Computed values

KAsTe₂ [No. 160] by PBEsol → formation energy per atom -0.4 eV per atom
AuInGe2O6 [R3] by LDA (remark: doubtful: it includes the strain energy of another functional's geometry) → formation energy per atom -1.4 eV per atom
Li2LaBiSe4 [P2/m] by r2SCAN → formation energy per atom -1.4 eV per atom
Al₂CO [No. 166] by MACE-MPA-0 (machine-learned potential) → formation energy per atom -1.2 eV per atom
Zr₂TiV₃O₂ [No. 44] by HSE06 → formation energy per atom -1.2 eV per atom
CuAgS₄O₁₀ [No. 2] by r2SCAN+D3(BJ) (remark: doubtful: it relaxed to a cell whose proportions differ from the given one's by over 8%) → formation energy per atom -1.0 eV per atom
ZnIn4As4S [R3m] by LDA (remark: doubtful: it includes the strain energy of another functional's geometry) → formation energy per atom -0.3 eV per atom
Zr₂PtNiGe₂ [No. 160] by LDA → formation energy per atom -0.9 eV per atom
Pr₂Zn₂Al₄SiGe [No. 38] by PET-OMat-S (machine-learned potential) → formation energy per atom -0.4 eV per atom
Sn2SiC [P3m1] by vdW-DF-cx (remark: doubtful: it includes the strain energy of another functional's geometry) → formation energy per atom 0.4 eV per atom
AuAlSeS [No. 3] by LAK (remark: doubtful: it includes the strain energy of another functional's geometry) → formation energy per atom -0.7 eV per atom
AuCu₂PSe₄ [No. 121] by PBEsol → formation energy per atom -0.1 eV per atom